Calculated properties

| crystal | symmetry | case | functional | remark | result |
|---|---|---|---|---|---|
| intermediate species in the formation of Mo(BCl<sub>2</sub>O)Cl<sub>4</sub> from MoOCl<sub>3</sub> and BCl<sub>3</sub> by gas-phase addition | - | 2S+1 = 2, both reacting bonds (old and new) present | ωB97M-V//ωB97X-D3(BJ) | not checked against measurements | H(298 K) − ΣH(free reactants, 298 K) -11.5 kJ/mol |
| amorphous 2:1:3 indium-gallium-zinc oxide | - | O atom (neighbours Zn at 1.91 Å (which has 4 O), In at 2.06 Å (5 O), In at 2.14 Å (4 O); 3.15 Å from the defect) at an O vacancy (charge 0; the missing O was bonded to 1 In and 3 Zn; nearest metals In at 1.4 Å, Zn at 1.9 Å, Zn at 2.0 Å, Zn at 2.2 Å and Zn at 3.2 Å) | LAK with a full core hole on r2SCAN geometries | such values missed their lab check; a learned potential made the glass | O K-edge absorption onset shift relative to the same atom without the defect -0.68 eV; O K-edge XAS spectral centroid relative to that of the same atom in the absence of the defect 0.00 eV |
| In<sub>2</sub>O<sub>3</sub> with an amorphous structure | - | In atom (bonded to 5 O at 2.09 to 2.21 Å), sample 6, generated by quenching, no defect introduced | r2SCAN with semicore states | such values missed their lab check, which had only other elements; a learned potential made the glass | C_Q(¹¹⁵In) 358 MHz |
| MgO | Fm-3m | B on Mg's site next to interstitial H, charge +1, spin 1/2, about Cs symmetry, nucleus: Mg with 6 O at 2.03 to 2.12 Å and 1 B at 2.52 Å, 2.52 Å from the atom with the most spin, mean of 2 alike | DD-PBE0 on HSE06 geometries | this charge is never the stable one; the isotropic part lacks core polarization | isotropic HFCC of magnesium-25 -1.52 MHz; anisotropic ²⁵Mg hyperfine coupling constant b (A∥ = a + 2b) -0.14 MHz |
| non-crystalline In-Ga oxide of metal composition In:Ga = 1:1 | - | O atom (of a hydroxyl; neighbours Ga at 1.92 Å (which has 4 O), Ga at 1.98 Å (4 O); H at 0.977 Å; 0.98 Å from the defect) at interstitial H (charge +1; as a hydroxyl; nearest metals Ga at 2.4 Å, Ga at 2.5 Å, Ga at 2.5 Å, Ga at 2.6 Å and In at 3.2 Å), broadened by 1 eV, energy scale aligned to the experimental peak of ZnO | LAK with a full core hole on r2SCAN geometries | such values missed their lab check; a learned potential made the glass | photon energy at which the O K-edge absorption cross section first reaches 0.25 Mb 534.18 eV; centre of gravity of the oxygen K-edge X-ray absorption spectrum over 528–548 eV 539.43 eV; location of the 1st of 2 maxima in the O K-edge absorption cross-section 537.3 eV; photon energy of O K-edge absorption peak 2 of 2 539.9 eV |
| hydroxylated α-Al2O3(0001), with 15.3 bridging OH per nm² | - | reaction O-H* + TaF5 → O-TaF4* + HF (first ligand exchange), 1.37 nm² cell | r2SCAN+rVV10 | includes a rearrangement of the surface | ZPE correction to E<sub>ads</sub> (before reaction) 0.03 eV |
| Si<sub>2</sub>N<sub>2</sub>O | Cmc2<sub>1</sub> | Si-site Mn, charge 0, spin 3/2, about C1 symmetry, nucleus: Si with 1 O at 1.62 Å and 3 N at 1.70 to 1.73 Å, 3.02 Å from the atom with the most spin | DD-PBE0 on HSE06 geometries | the isotropic part lacks core polarization | isotropic ²⁹Si hyperfine parameter A<sub>iso</sub> -6.46 MHz; anisotropic ²⁹Si hyperfine constant b (A∥ = a + 2b) -0.74 MHz |
| clean GaAs(110) | - | band of the symmetric N-C stretch of CH3 bonded to N (one mode per cell) at the reacting site after the step SiMe3(NMe2) → SiMe3* + NMe2*, 1.4 nm² supercell | PBEsol | the product may have lower forms | harmonic normal-mode frequency 970 cm^-1 |
| OH-terminated α-cristobalite SiO<sub>2</sub>(101) with 4.9 single Si-OH groups per nm² | - | band of the O-H stretch of weakly hydrogen-bonded OH bonded to Si (the higher in wavenumber of 2 such; one mode per cell) at the reacting site after the step O-H* + RuCpEt(CO)2 → O-Ru(C5H5)(CO)2* + C2H6, 1.6 nm² supercell | r2SCAN+rVV10 | such values missed their lab check in r2SCAN+rVV10; the product may have lower forms | harmonic normal-mode frequency 3824 cm^-1; harmonic wavenumber ν̃ of the deuterated analogue (D instead of H) 2784 cm^-1 |
| diffusion of chlorine along the Σ3 (112)[1-10] symmetrical tilt grain boundary in face-centered cubic copper | - | - | PBEsol | the same calculation in r2SCAN missed its lab check | total activation energy for diffusion along [11-1] 1.37 eV |
| Al(C2H5)3 adsorbed on Al-terminated Al3Ta(110) precovered with 5.0 I per nm² | - | 1.4 nm² cell | RPBE//rev-vdW-DF2 | the same calculation in rev-vdW-DF2 missed its lab check on clean surfaces; an adsorbed state may be short-lived | ΔE<sub>ads</sub> (negative for stable adsorption) 0.29 eV |
| baddeleyite-type HfO<sub>2</sub> | - | Hf-site Ba complexed with O-site S, defect charge +2, O site with CN = 3, C1 point symmetry | RPBE at r2SCAN's lattice | - | average S–O bond length over 2 bonds to the defect S 1.670 angstrom |
| amorphous In-Zn oxide (In:Zn = 1:2) | - | O atom (bonded to 1 In and 3 Zn; 2.64 Å from the defect) at an O vacancy with one H 2.9 Å away (charge -1; as H on metal; the missing O was bonded to 1 In and 3 Zn; the metals nearest to the vacant site are Zn at 1.5 Å, Zn at 1.6 Å, Zn at 1.9 Å, In at 2.7 Å and In at 2.9 Å) | r²SCAN | such values missed their lab check; a learned potential made the glass; metals trap two of the electrons, and in HSE06 such forms are almost never as stable as charge +1 | ¹⁷O quadrupolar coupling constant C_Q 3.19 MHz; electric field gradient asymmetry parameter 0.59 |
| Ir(100): cyclo[CH<sub>2</sub>CH<sub>2</sub>CH<sub>2</sub>CH<sub>2</sub>CH<sub>2</sub>]* → cyclo[CH<sub>2</sub>CH<sub>2</sub>CH<sub>2</sub>CH<sub>2</sub>CH]* + H* | - | - | RPBE//rev-vdW-DF2 | the reactant is unbound in this method, so this means little | activation energy from the adsorbed reactant 0.53 eV |
| gaseous BH2(SiH3) | - | name: (silyl)borane | binary-encounter-Bethe (BEB) theory on G0W0 levels//ωB97X-D3(BJ) | not checked against measurements | electron collisional ionisation rate coefficient in a Maxwellian plasma with kT_e = 2 eV 1.5e-16 m³/s; electron collisional ionisation rate coefficient in a Maxwellian plasma with kT_e = 3 eV 1.5e-15 m³/s; electron collisional ionisation rate coefficient in a Maxwellian plasma with kT_e = 5 eV 1.1e-14 m³/s; electron collisional ionisation rate coefficient in a Maxwellian plasma with kT_e = 10 eV 5.7e-14 m³/s |
| clean Si(111)-(2×2) adatom–rest-atom surface | - | etch step CHF3(g) → CF2 (on 2 Si) + F (on 1 Si) + H (on 1 Si), with the surface's Si-Si parted (CHF3 breaking its C-F bond), surface unit cell of 1.54 nm² | transition-state theory on HSE06-D3(BJ)//r2SCAN+rVV10 | not checked against measurements | log10 of the rate of passing over the activation barrier in s⁻¹ per available site, gas reactant at 1 Torr, 25 °C -11.7; log10 of the rate of passing over the activation barrier in s⁻¹ per available site, gas reactant at 1 Torr, 250 °C -5.8; log10 of the rate of passing over the activation barrier in s⁻¹ per available site, gas reactant at 1 Torr, 600 °C -2.4; lg(k/s⁻¹) at 25 °C, reactant already adsorbed -5.6; lg(k/s⁻¹) at 250 °C, reactant already adsorbed 1.9; lg(k/s⁻¹) at 600 °C, reactant already adsorbed 5.9 |
| surface step NH<sub>3</sub>* + Br* → NH<sub>2</sub>* + HBr* on the (110) face of tungsten | - | - | optB88-vdW//rev-vdW-DF2 | not checked against measurements | energy change of the surface reaction, each species adsorbed on its own 1.60 eV |
| wurtzite AlN | - | Al-site Ga complexed with Al-site Mg, charge 0, spin 1/2, about Cs symmetry, nucleus: N with 3 Al at 1.88 to 1.89 Å and 1 Ga at 1.95 Å, 2.99 Å from the atom with the most spin | r2SCAN on HSE06 geometries | - | quadrupolar coupling constant C<sub>Q</sub> for nitrogen-14 1.46 MHz; N↑ − N↓ in the atom's Voronoi cell 0.071 electrons |
| Sb on Ni's site in amorphous Ni50Zr50 | - | mean over sites | RPBE on r2SCAN geometries | not checked against measurements; a learned potential made the glass; only 2 sites gave a value | substitution energy relative to bulk Sb and bulk Ni -0.05 eV |
| sublimation 1/2 Al2(C6H15OSi)4H2(s) → AlC12H31O2Si2(g) (C6H15OSi has SMILES CC(C)(C)[Si](C)(C)[O-]) | - | molecular crystal, space group Pbcn, 4 formula units per primitive cell | r2SCAN+rVV10//rev-vdW-DF2 | the same calculation in rev-vdW-DF2 missed its lab check on differences between like compounds | electronic energy change on sublimation (no vibrational terms) 218.5 kJ/mol; enthalpy of sublimation at 298 K, estimated as the static sublimation energy minus 2RT 213.5 kJ/mol |
| gaseous Mg(NEtMe)2 | - | name: bis(ethylmethylamido)magnesium | PBE0-D3(BJ)//ωB97X-D3(BJ) | not checked against measurements | ionization energy without geometry relaxation 6.67 eV; first adiabatic ionization energy 6.67 eV; adiabatic electron affinity (AEA) 0.40 eV; vertical detachment energy of the anion 1.12 eV |
| zinc blende Ge<sub>0.5</sub>Si<sub>0.5</sub> | F-43m | interstitial F atom, modeled as ordered, q = +1 defects at 1E20/cm³, no phonon scattering by electrons or holes | r2SCAN + T-matrix and Boltzmann transport | this method missed its lab check on dopants that give free carriers; the real, disordered material conducts heat much less well; rough, as an atom is too loosely held to be harmonic; its structure depends on the supercell's size | relative lowering of the 300 K lattice thermal conductivity 52 %; excess thermal resistivity at room temperature 8.6 m K/kW |
| Tb-doped monoclinic Hf<sub>0.5</sub>Zr<sub>0.5</sub>O<sub>2</sub> (P21/c) with Tb on 6.25% of cation sites and charge-compensating vacancies on 1.56% of O sites | - | unstressed, disorder represented by a single Hf<sub>15</sub>Zr<sub>15</sub>Tb<sub>2</sub>O<sub>63</sub> quasirandom cell | r2SCAN+rVV10 | - | mean Born effective charge on Tb atoms 3.94 e; mean Born effective charge on Hf atoms 5.14 e; mean Born effective charge on Zr atoms 5.23 e; mean Born effective charge on O atoms -2.59 e |
| decomposition of SiClN(C(CH<sub>3</sub>)(NCH(CH<sub>3</sub>)<sub>2</sub>))(CH(CH<sub>3</sub>)<sub>2</sub>)* to iPr-amd* and SiCl* on the Ni/Si termination of NiSi(010) (b < a < c axis convention) | - | iPr-amd: N,N'-diisopropylacetamidinate | harmonic transition-state theory on rev-vdW-DF2 | this method missed its lab check on barriers; the surface itself rearranges | log10 k<sub>fwd</sub> (s⁻¹) at 200 °C 10.5; log10 k<sub>fwd</sub> (s⁻¹) at 300 °C 11.0; log10 k<sub>fwd</sub> (s⁻¹) at 400 °C 11.3; common logarithm of the rate constant of the back reaction in s⁻¹ per site, at 300 °C and unit coverages 3.2 |
| gas-phase proton-transfer reaction RhCl₃ + H₂O₂ → Rh(OOH)Cl₂ + HCl | - | - | transition-state theory with Eckart tunneling on PW6B95-D3(BJ)//ωB97X-D3(BJ) | the same calculation in ωB97M-V missed its lab check on rates; a ground state's spin is unsure; overstated, as the saddle lies below the reactants | base-10 logarithm of the limiting high-pressure rate constant k<sub>∞</sub> in cm³ molecule⁻¹ s⁻¹ at 100 °C -10.9; base-10 logarithm of the limiting high-pressure rate constant k<sub>∞</sub> in cm³ molecule⁻¹ s⁻¹ at 200 °C -11.7; base-10 logarithm of the limiting high-pressure rate constant k<sub>∞</sub> in cm³ molecule⁻¹ s⁻¹ at 300 °C -12.1; base-10 logarithm of the limiting high-pressure rate constant k<sub>∞</sub> in cm³ molecule⁻¹ s⁻¹ at 400 °C -12.4 |
| Ge | Fd-3m | ordered S-for-Ge substitution (1 per 16 Ge sites), F-43m Ge<sub>15</sub>S cell, zero net charge, (111)[11-2] shear deformation with all other strains free to relax | PBEsol | - | Cauchy shear stress τ under 1.4% shear deformation 0.36 GPa; Cauchy shear stress τ under 3.5% shear deformation 0.84 GPa; Cauchy shear stress τ under 7% shear deformation 1.47 GPa; Cauchy shear stress τ under 10.5% shear deformation 2.00 GPa; Cauchy shear stress τ under 14% shear deformation 2.41 GPa; Cauchy shear stress τ under 17.5% shear deformation 2.77 GPa |
| TaB2 | P6/mmm | Ni migration by the vacancy mechanism, on Ta's site, paired with a vacancy of Ta | r²SCAN | not checked against measurements; the ideal crystal is unstable in this method; activation energies built on it missed their lab check | migration barrier within the (001) plane 4.91 eV; upper limit on the migration energy for diffusion in all three dimensions 7.69 eV; energy of the highest solute–vacancy exchange transition state above the lowest-energy solute–vacancy pair 4.91 eV |
| ZnSe | F-43m | under uniaxial tension along [111], all other stress components relaxed | HSE06 on r2SCAN geometries | on a coarse k-mesh that may miss the band edges | E<sub>g</sub> at the highest stress reached with r2SCAN 1.57 eV |
| c-BN | - | N-site C complexed with N-site S, minimum-energy configuration at every charge state | HSE06 | not checked against measurements | hydrostatic strain-induced shift in formation energy for charge state q = 0 at ΔV/V = -1.5% 413 meV; hydrostatic strain-induced shift in formation energy for charge state q = 0 at ΔV/V = +1.5% -404 meV; ΔE<sub>f</sub> at -2% biaxial strain in the (001) plane, lowest-energy defect orientation, q = 0 865 meV; ΔE<sub>f</sub> at +2% biaxial strain in the (001) plane, lowest-energy defect orientation, q = 0 -831 meV; change in defect formation energy at -1% strain under uniaxial stress along [110] for charge state 0, most favorable orientation 210 meV; change in defect formation energy at +1% strain under uniaxial stress along [110] for charge state 0, most favorable orientation -216 meV |
| cubic SrTiO<sub>3</sub> | Pm-3m | Sr-site Au, using elemental reference phases for the atomic chemical potentials | r2SCAN with HSE06 band edges | not checked against measurements | formation energy with the Fermi level at midgap 8.81 eV; equilibrium charge state for a mid-gap Fermi level -1 e |
| NbAl<sub>3</sub> | I4/mmm | Nb-site Ga, rich limits from the elemental reference phases or the onset of spontaneous vacancy formation, neglecting secondary compound phases | PBEsol on r2SCAN geometries | not checked against measurements | dissolution energy of Ga from bulk Ga (Nb-rich) 3.25 eV; dissolution energy of Ga from bulk Ga (Al-rich) 1.56 eV |
| Cu<sub>4</sub>(C<sub>3</sub>H<sub>9</sub>O<sub>3</sub>P)<sub>4</sub>(O<sub>2</sub>CCF<sub>3</sub>)<sub>4</sub> (solid, SMILES for C<sub>3</sub>H<sub>9</sub>O<sub>3</sub>P: COP(OC)OC) | - | molecular crystal, sp. gr. P-1, Z<sub>prim</sub> = 2, one ordered configuration of the disordered crystal | r2SCAN-D4//rev-vdW-DF2 | the same calculation in rev-vdW-DF2 missed its lab check on differences between like compounds; melting and decomposition are ignored; this method overstates metal-organics' vapor pressures, on average over tenfold | log₁₀[p<sub>vap</sub>(175 °C)/Pa] 0.6 |